DFT results

r2SCAN gives ZnScCrS₄ in Imma a ΔE_hull of 30 meV atom⁻¹, an atomization energy per atom of 4.40 eV atom⁻¹ and a volumetric mass density of 3.58 g/cc.
r2SCAN gives Zr3SiO8 in I-42m (remark: signs depend on the cell's orientation) an electronic contribution to the electro-optic coefficient r41 of -0.73 pm/V and an electronic contribution to the electro-optic coefficient r63 of -0.69 pm/V.